First-principles data

We ran DD-PBE0 on HSE06 geometries on Ag on Si's site in zinc-blende SiGe (F-43m) (an ordered alloy, charge -2, spin 1/2, about C1 symmetry, nucleus: Ge with 3 Si at 2.36 to 2.40 Å and 1 Ag at 2.46 Å, 3.93 Å from the atom with the most spin) (remark: the isotropic part lacks core polarization) and found that its isotropic component of the germanium-73 hyperfine tensor is -29.3 MHz and its anisotropic ⁷³Ge hyperfine coupling constant b (A∥ = a + 2b) is -4.63 MHz.
When substitutional Pt (Pt_Ge) in Ge (at the measured lattice, charge -1, spin 1/2, about Cs symmetry, nucleus: Ge with 4 Ge at 2.44 to 2.45 Å, 4.02 Å from the atom with the most spin, mean of 2 alike) is calculated with PBEsol on HSE06 geometries (remark: not a gapped ground state in this method; sensitive to the k-mesh; rough, as it's sensitive to the k-mesh; the isotropic part lacks core polarization), the isotropic component of the germanium-73 hyperfine tensor is -10.9 MHz and the anisotropic ⁷³Ge hyperfine coupling constant b (A∥ = a + 2b) is -1.03 MHz.
When Cd at the Ge position (Cd_Ge) in rutile GeO₂ (charge 0, spin 1, about D2h symmetry, nucleus: Ge with 6 O at 1.87 to 1.89 Å, 3.46 Å from the atom with the most spin, mean of 4 alike) is calculated with PBEsol on HSE06 geometries (remark: not a gapped ground state in this method; the isotropic part lacks core polarization), the isotropic component of the germanium-73 hyperfine tensor is 1.44 MHz and the anisotropic ⁷³Ge hyperfine coupling constant b (A∥ = a + 2b) is -0.08 MHz.